Computed values

r²SCAN+rVV10//rev-vdW-DF2 predicts that IrF$_{4}$(ads) → IrF$_{3}$(ads) + F(ads) on the Ir(111) surface (remark: the same calculation in rev-vdW-DF2 missed its lab check) has an energy barrier for the surface reaction from the adsorbed initial state of 0.27 eV.
r²SCAN+rVV10 gives a single Rh atom adsorbed on graphene (remark: this method missed its lab check on barriers) an E$_{d}$ (hopping, easiest direction) of 0.127 eV.
harmonic transition-state theory on RPBE//rev-vdW-DF2 gives O* + NH$_{2}$* → OH* + NH* on Si-terminated C54-structured TiSi$_{2}$(111) (remark: the surface itself rearranges) a log10 of the forward rate coefficient in s⁻¹ per surface site at 200 °C, for unit coverages of the reactants of 1.8, a log10 of the forward rate coefficient in s⁻¹ per surface site at 300 °C, for unit coverages of the reactants of 3.7, a log10 of the forward rate coefficient in s⁻¹ per surface site at 400 °C, for unit coverages of the reactants of 5.0 and a log10 of the reverse reaction rate per site in s⁻¹ at unit coverages and 300 °C of 9.2.
PBE0-D3(BJ)//ωB97X-D3(BJ) predicts that the gas-phase dissociative electron attachment e⁻ + SiF3(OtBu) → SiF3 + OtBu⁻ (remark: not checked against measurements) has a thermochemical reaction threshold ΔE(0 K) of 3.57 eV.
r²SCAN-D4//ωB97X-D3(BJ) predicts that the gas-phase dissociative ionization e⁻ + CoCp(CO) → CoCp + CO⁺ + 2 e⁻ (remark: not checked against measurements) has a thermochemical reaction threshold ΔE(0 K) of 16.43 eV.
DFT (r2SCAN) predicts that an O atom (bonded to 1 Ga and 3 Zn; 1.97 Å from the defect) at interstitial H (charge +1; as a hydroxyl; nearest metals Zn at 2.3 Å, In at 2.5 Å, In at 2.6 Å, Ga at 2.8 Å and Zn at 3.0 Å) in InGaZnO$_{4}$ in the amorphous state (remark: such values missed their lab check; a learned potential made the glass; the sign means little, as η is near 1) has a C_Q(¹⁷O) of -3.65 MHz and an electric field gradient asymmetry parameter of 0.94.
DFT (r2SCAN) predicts that the Σ27 (115)[1-10] symmetric tilt grain boundary in rock-salt MgO has a distance of closest approach between Mg atoms of 2.71 Å, a shortest Mg-O distance of 1.81 Å and a distance of closest approach between O atoms of 2.75 Å.
HSE06 on r²SCAN+rVV10 geometries predicts that tetragonal P42/nmc ZrO$_{2}$ with Gd substituting 6.25% of the cation sites and F substituting 3.12% of the anion sites (zero stress, one Zr$_{30}$Gd$_{2}$O$_{62}$F$_{2}$ special quasirandom structure (SQS)) (remark: the same calculation in r2SCAN+rVV10 missed its lab check) has a ΔE relative to the polar Pca2_1 phase of 28.7 meV per formula unit.